Computed values

PET-OMat-S (machine-learned potential) predicts that SiGe (space group R-3m) (-1% uniaxial strain along [11-20]) has a mean atomic volume of 22 Å³ per atom.

SevenNet-0 (machine-learned potential) gives SrHfZn2 (space group P4/mmm) (+2% uniaxial strain along [001]) a mean atomic volume of 23 Å³ per atom.

DFT-LDA predicts that CsCl-type AlRh (external pressure of 2.5 GPa) has a density of states within about 0.2 eV of the Fermi energy of 0.265 states/eV per atom and an average Fermi velocity of 5.722 10⁵ m/s.

MACE-MPA-0 (machine-learned potential) gives HgLi₆O₄ (space group #137) (remark: doubtful: the cell is unstable against strain in DFT) a C44 of 16.18 GPa, a polycrystalline Poisson's ratio ν (Hill average) of 0.334, a polycrystalline longitudinal sound velocity of 5.025 km s⁻¹, a transverse elastic wave velocity in the polycrystal of 2.508 km s⁻¹ and a θD from the mean sound velocity of 383.1 K.

PET-MAD-S 1.6 (machine-learned potential) gives PtRhTa₆ (space group #123) a C11 of 165.7 GPa, a C12 of 268.2 GPa, a C13 of 153.4 GPa, a C33 of 237.3 GPa and a C44 of 45.55 GPa.

PET-OMat-S (machine-learned potential) gives Ni₄Co₃Ge₄ (space group #156) a lowest zone-center optical phonon frequency (negative if imaginary) of 54.36 cm-1.

DFT (PBE) gives AuNiMn₂As₂ (space group #160) (at the lattice parameters of Mn₂NiAuSb₂) a mean nearest-neighbour (NN) spacing of 2.570 Å and a first-shell ⟨d⟩ at the As site of 2.825 Å.

rev-vdW-DF2 gives MoW₂NbS₅Te₃ (space group #6) (-3% isotropic strain within the (001) plane) a mean atomic volume of 20 Å³ per atom.

PET-OMat-S (machine-learned potential) predicts that Mn2SiMoO7 (space group Cm) has an isotropic shear modulus μ (Hill approximation) of 38.25 GPa, a VRH-averaged elastic modulus E of 101.5 GPa, a polycrystalline Poisson's ratio ν (Hill average) of 0.327, a polycrystalline longitudinal sound velocity of 6.118 km s⁻¹, a transverse elastic wave velocity in the polycrystal of 3.103 km s⁻¹ and a θD from the mean sound velocity of 438.8 K.

PBE+D3(BJ) gives Sn₂NbS₄Se₂ (space group #156) a mean atomic volume of 22 Å³ per atom.

rigid-ion Morse (force field) gives TiBaO₃ (space group #38) (+1% (001) biaxial strain, out-of-plane dimension fixed) (remark: doubtful) an energy relative to the unstrained structure of 3.119 meV per atom and a half-trace of the in-plane stress tensor (compression negative) of 3.792 GPa.

PBE+D4 gives CdZnSeTe (space group #25) (-2% uniaxial deformation along [010]) a mean atomic volume of 29 Å³ per atom.